Computed values

La5NO2Se4 [C2/m] was studied in SevenNet-0 (machine-learned potential), where its heat of formation equals -2.45 eV atom⁻¹.
Within WC, Cu₂CdSiS₄ [I4̄2m, tetragonal] (remark: doubtful: it includes the strain energy of another functional's geometry) is found to have a heat of formation of -0.54 eV atom⁻¹.